First-principles data

Within rev-vdW-DF2, Cu(dmap)2(ads) → Cu(CH3N(CH3)CH2C(CH3)O)(dmap)(ads) + H(ads) on θ-CuAl2(001) with Al termination and 5.5 C2H5/nm² preadsorbed (1.83 nm² cell, dmap: 1-dimethylamino-2-propoxide) (remark: this method missed its lab check on clean surfaces' barriers; the surface itself rearranges; the layer rearranges into a higher form than its reference, and a lower one may exist; an adsorbed state may be short-lived; it may split as it lands) is found to have an intrinsic activation energy of the surface step, from the adsorbed reactant of 2.14 eV. SiBr3* → SiBr2* + Br* on the Mo/Si-terminated (110) surface of tetragonal MoSi2 was studied in rev-vdW-DF2 (remark: this method missed its lab check), where its intrinsic activation energy of the surface step, from the adsorbed reactant equals 0.12 eV. Within RPBE//rev-vdW-DF2, the reaction Ti(CH3CH(CH3)O)2* → Ti(CH3CH(CH3)O)* + CH3CH(CH3)O* on Si/Ti-terminated C54-TiSi2(131) (axes a < b < c) is found to have an intrinsic activation energy of the surface step, from the adsorbed reactant of 1.20 eV. the reaction SiH3N(CH3)2* → SiH2N(CH3)2* + H* on Si-terminated PtSi(011) (axes b < a < c) precovered with 3.8 CH2CHCH2 per nm² (1.58 nm² cell) was studied in optB88-vdW//rev-vdW-DF2 (remark: the same calculation in rev-vdW-DF2 missed its lab check on clean surfaces' barriers), where its intrinsic activation energy of the surface step, from the adsorbed reactant equals 0.43 eV. the reaction MoBr4* → MoBr3* + Br* on Mo(110) precovered with 10.7 NH per nm² (1.12 nm² cell) was studied in optB88-vdW//rev-vdW-DF2 (remark: the same calculation in rev-vdW-DF2 missed its lab check on clean surfaces' barriers; an adsorbed state may be short-lived), where its intrinsic activation energy of the surface step, from the adsorbed reactant equals 0.00 eV. Within rev-vdW-DF2, NH2(ads) → NH(ads) + H(ads) on Ru(10-15) with a preadsorbed NH density of 8.9 nm⁻² (1.35 nm² cell) (remark: this method missed its lab check on clean surfaces' barriers) is found to have an intrinsic activation energy of the surface step, from the adsorbed reactant of 1.57 eV and a transition-state destabilisation relative to the clean surface, both energies referenced to the gas (positive = less stable) of 1.00 eV. Within RPBE//rev-vdW-DF2, the reaction Ir(MeCp)(cod)* → Ir(cyclo[CCH2CH2CHCHCH2CH2CH])(MeCp)* + H* on Ir(111) precovered with 5.0 O per nm² (1.61 nm² cell, cod: 1,5-cyclooctadiene) (remark: the reactant is unbound in this method, so this means little) is found to have an intrinsic activation energy of the surface step, from the adsorbed reactant of 1.36 eV. Within RPBE//rev-vdW-DF2, the reaction Rh(EtCp)(cod)* → Rh(cyclo[CH2CH2CHCHCH2CHCHCH])(EtCp)* + H* on Rh(111) precovered with 5.7 NH per nm² (1.57 nm² cell, cod: 1,5-cyclooctadiene) (remark: the reactant is unbound in this method, so this means little) is found to have an intrinsic activation energy of the surface step, from the adsorbed reactant of 1.98 eV. the reaction Ru(acac)2(CO)2* → Ru(acac)(CO)2* + acac* on Al-terminated RuAl(100) precovered with 14.9 Al per nm² (1.61 nm² cell, acac: acetylacetonate) was studied in optB88-vdW//rev-vdW-DF2 (remark: the same calculation in rev-vdW-DF2 missed its lab check on clean surfaces' barriers; the program warned about an electronic state; an adsorbed state may be short-lived; the layer is metastable; DFT didn't follow the whole path), where its intrinsic activation energy of the surface step, from the adsorbed reactant equals 0.41 eV. the reaction dmap* → CH3N(CH3)CH2C(CH3)O* + H* on Ni/Si-terminated NiSi(111) precovered with 10.4 O per nm² (1.16 nm² cell, dmap: 1-dimethylamino-2-propoxide) was studied in RPBE//rev-vdW-DF2 (remark: the surface itself rearranges; the layer rearranges into a lower form than its reference; the layer has a lower arrangement that the search missed; counts from the reactant's rearranged layer; the search may have missed a lower arrangement of the layer; may include a further rebuilding of the surface), where its intrinsic activation energy of the surface step, from the adsorbed reactant equals 1.93 eV. Within r2SCAN+rVV10//rev-vdW-DF2, Hf(HBr)NBr2* → HfNBr2* + HBr* on Hf/N-terminated HfN(100) (remark: the same calculation in rev-vdW-DF2 missed its lab check; freeing the products takes more than this barrier; a reactant or product has no intact minimum) is found to have an intrinsic activation energy of the surface step, from the adsorbed reactant of 0.07 eV. CH3NCH* → CH3N* + CH* on Al-terminated NiAl(100) was studied in r2SCAN+rVV10//rev-vdW-DF2 (remark: the same calculation in rev-vdW-DF2 missed its lab check), where its intrinsic activation energy of the surface step, from the adsorbed reactant equals 1.28 eV. Si3H8* → SiH3SiHSiH3* + H* on Co/Si-terminated CoSi(100) with 3.4 preadsorbed CO per nm² (1.17 nm² cell) was studied in RPBE//rev-vdW-DF2 (remark: it may split as it lands; the barrier may be too low, as DFT didn't follow the whole path; the top lies below the separated reactants or products), where its intrinsic activation energy of the surface step, from the adsorbed reactant equals -0.06 eV. the reaction AlHBr2* → AlHBr* + Br* on Al-terminated D023-ZrAl3(110) was studied in optB88-vdW//rev-vdW-DF2 (remark: the same calculation in rev-vdW-DF2 missed its lab check), where its intrinsic activation energy of the surface step, from the adsorbed reactant equals 0.23 eV and its Ea,app (from the gas-phase reactant) equals -2.05 eV. Within optB88-vdW//rev-vdW-DF2, AlH(dmap)* → AlH* + dmap* on the Al-terminated Ni2Al3(10-11) surface (dmap: 1-dimethylamino-2-propoxide) (remark: the same calculation in rev-vdW-DF2 missed its lab check; DFT didn't follow the whole path) is found to have an intrinsic activation energy of the surface step, from the adsorbed reactant of 0.95 eV. Within optB88-vdW//rev-vdW-DF2, SiH3N(CH3)2(ads) → N(CH3)2(ads) + SiH3(ads) on Mo3Si(110) (Si termination, Br precoverage 7.4 nm⁻²) (1.35 nm² cell) (remark: the same calculation in rev-vdW-DF2 missed its lab check on clean surfaces' barriers) is found to have an intrinsic activation energy of the surface step, from the adsorbed reactant of 3.63 eV and an Ea,app (from the gas-phase reactant) of 3.07 eV. Within r2SCAN+rVV10//rev-vdW-DF2, the reaction Al(CH3)* → Al* + CH3* on Al/Cu-terminated η2-CuAl(001) (axes b < c < a) (remark: the same calculation in rev-vdW-DF2 missed its lab check) is found to have an intrinsic activation energy of the surface step, from the adsorbed reactant of 0.43 eV.